DFT results

## Cd2SSe (P4/mmm), -1.6% uniaxial strain along [001]
PBEsol+D3 results
frequency of the lowest Γ-point optical mode (negative values denote imaginary frequencies): 34.12 cm⁻¹